{"formula": "Sr₂Ca₂SbBiO", "sg": "I4mm", "case": "(100) slab, 7.1 Å thick", "xc": "r2SCAN+rVV10", "surface energy [J m⁻²]": 1.1}
{"formula": "Au₂Zn₂In", "sg": "P4/mbm", "case": "(100) slab, 3.9 Å thick", "xc": "rev-vdW-DF2", "remark": "doubtful: it includes the strain energy of another functional's geometry", "surface energy [J m⁻²]": 1.0}
{"formula": "V3Cr2Al2", "sg": "R-3m", "case": "(11-20) surface, 10.5 Å film", "xc": "r2SCAN meta-GGA", "remark": "doubtful", "surface energy [J m⁻²]": 2.3}
{"formula": "Bi5Se8", "sg": "F-43m", "case": "(001) surface, 11.9 Å film", "xc": "DFT-LDA", "surface energy [J m⁻²]": 0.2}
{"formula": "BaMgPdAl", "sg": "R3m", "case": "(112̄0) slab, 4.5 Å thick", "xc": "MACE-MPA-0 (machine-learned potential)", "surface energy [J m⁻²]": 0.7}
{"formula": "BaCuZn2", "sg": "R-3m", "case": "(11-20) surface, 8.5 Å film", "xc": "PET-OMAD-S (machine-learned potential)", "surface energy [J m⁻²]": 0.7}
{"formula": "Hf3TiBi2P2", "sg": "P3m1", "case": "(11-20) surface, 3.8 Å film", "xc": "HSE06 hybrid DFT", "remark": "doubtful: it includes the strain energy of another functional's geometry", "surface energy [J m⁻²]": 1.0}
{"formula": "SrHgSn", "sg": "P6₃mc", "case": "(112̄0) slab, 4.9 Å thick", "xc": "DFT (PBEsol)", "surface energy [J m⁻²]": 0.8}
{"formula": "laurionite-type SrHOI", "case": "(010) slab, 10.5 Å thick", "xc": "HISS", "remark": "doubtful: it includes the strain energy of another functional's geometry", "surface energy [J m⁻²]": 0.5}
{"formula": "Rh2B", "sg": "Pnma", "case": "(010) surface, 3.8 Å film", "xc": "r2SCAN meta-GGA", "surface energy [J m⁻²]": 1.9}
{"formula": "Ga₂Ge₂O₇", "sg": "P2₁/c", "case": "(010) slab, 4.9 Å thick", "xc": "HSE06 hybrid DFT", "surface energy [J m⁻²]": 0.7}
{"formula": "Mg4CuIn", "sg": "C2/c", "case": "(010) surface, 12.4 Å film", "xc": "MACE-MPA-0 (machine-learned potential)", "surface energy [J m⁻²]": 0.5}
{"formula": "MgPt₂In", "sg": "I4/mmm", "case": "(100) slab, 10.4 Å thick", "xc": "DFT-LDA", "remark": "doubtful: it includes the strain energy of another functional's geometry", "surface energy [J m⁻²]": 1.5}
{"formula": "RhCo2Al4", "sg": "R-3m", "case": "(11-20) surface, 10.2 Å film", "xc": "HSE06 hybrid DFT", "remark": "doubtful: it includes the strain energy of another functional's geometry", "surface energy [J m⁻²]": 2.0}
{"formula": "MgY₂S₃", "sg": "I4/mmm", "case": "(110) slab, 10.7 Å thick", "xc": "HSE06 hybrid DFT", "remark": "doubtful: it includes the strain energy of another functional's geometry", "surface energy [J m⁻²]": 0.6}
{"formula": "Fr₃As", "sg": "P6₃/mmc", "case": "(0001) slab, 22.7 Å thick", "xc": "r2SCAN meta-GGA", "surface energy [J m⁻²]": 0.1}
{"formula": "Rb2NaMnH6", "sg": "P-3m1", "case": "(11-20) surface, 8.9 Å film", "xc": "HSE06 hybrid DFT", "surface energy [J m⁻²]": 0.3}
{"formula": "gold", "sg": "C2/m", "case": "(110) slab, 9.9 Å thick", "measured": "Au (fcc, Fm-3m): mean surface energy 1.4 J/m² (solid surface tension)", "xc": "r2SCAN meta-GGA", "surface energy [J m⁻²]": 0.8}
{"formula": "AuCuZn2", "sg": "Pmmn", "case": "(100) surface, 11.0 Å film", "xc": "r2SCAN meta-GGA", "surface energy [J m⁻²]": 1.0}
{"formula": "ScInCrF₆", "sg": "C2", "case": "(100) slab, 11.6 Å thick", "xc": "HSE06 hybrid DFT", "surface energy [J m⁻²]": 0.3}
{"formula": "chalcopyrite CuBSe₂", "sg": "I4̄2d", "case": "(110) slab, 3.7 Å thick", "xc": "PET-MAD-S 1.6 (machine-learned potential)", "surface energy [J m⁻²]": 0.2}
{"formula": "CaY₂As₂", "sg": "P4/mbm", "case": "(101) slab, 10.5 Å thick", "xc": "DFT (PBEsol)", "surface energy [J m⁻²]": 1.4}
{"formula": "Mg2HfGa5", "sg": "I4/mmm", "case": "(100) surface, 10.0 Å film", "xc": "HSE06 hybrid DFT", "remark": "doubtful: it includes the strain energy of another functional's geometry", "surface energy [J m⁻²]": 0.9}
{"formula": "Y₂SbTe", "sg": "P4/mmm", "case": "(110) slab, 18.3 Å thick", "xc": "HSE06 hybrid DFT", "remark": "doubtful: it includes the strain energy of another functional's geometry", "surface energy [J m⁻²]": 0.5}
{"formula": "SrPd2InSi", "sg": "P4/nmm", "case": "(100) surface, 4.3 Å film", "xc": "CHGNet 0.3.0 (machine-learned potential)", "surface energy [J m⁻²]": 0.5}
{"formula": "Mg₂AuAg", "sg": "Fm3̄m", "case": "(110) slab, 6.9 Å thick", "xc": "DFT-LDA", "remark": "doubtful: it includes the strain energy of another functional's geometry", "surface energy [J m⁻²]": 1.2}
{"formula": "BaPdIn", "sg": "C2/m", "case": "(001) slab, 11.4 Å thick", "xc": "DFT (PBEsol)", "surface energy [J m⁻²]": 0.5}
{"formula": "Cr₃CN", "sg": "Cmcm", "case": "(110) slab, 10.5 Å thick", "xc": "HSE06 hybrid DFT", "remark": "doubtful: it includes the strain energy of another functional's geometry", "surface energy [J m⁻²]": 2.6}
{"formula": "HfAu2Al", "sg": "P63/mmc", "case": "(10-10) surface, 3.8 Å film", "xc": "HISS", "remark": "doubtful: it includes the strain energy of another functional's geometry", "surface energy [J m⁻²]": 1.9}
{"formula": "MgSc₂N", "sg": "P6₃/mmc", "case": "(101̄0) slab, 11.1 Å thick", "xc": "DFT (PBEsol)", "surface energy [J m⁻²]": 1.5}
{"formula": "Au₃InGaSb", "sg": "P2₁/m", "case": "(001) slab, 8.1 Å thick", "xc": "DFT (PBEsol)", "surface energy [J m⁻²]": 0.7}
{"formula": "SrRh₂Bi₂", "sg": "P2₁/m", "case": "(010) slab, 9.5 Å thick", "xc": "WC", "remark": "doubtful: it includes the strain energy of another functional's geometry", "surface energy [J m⁻²]": 0.8}